First-principles data

At the transition-state theory on ωB97M-V//r2SCAN+rVV10 level, the reaction O-H* + Ru(tmm)(CO)3 → O-Ru(CO)3(tmm·H)* (Ru(tmm)(CO)3 = tricarbonyl(trimethylenemethane)ruthenium) at a full inhibitor layer of butylphosphonic acid (bound by BuPO3H2 + OH* → PC4H10O3* + H2O; 3.4 per nm²), less one molecule per cell, on amorphous SiO2 with 4.1 OH per nm² (1.45 nm² cell, gas at 10 Pa) (remark: not checked against measurements; one patch of a glass that a learned potential made; the slab has a lower form; with estimated vibrations) shows a log10 of the first-order rate constant for reaction of the adsorbed species, in s⁻¹, at 250 °C of -4.4.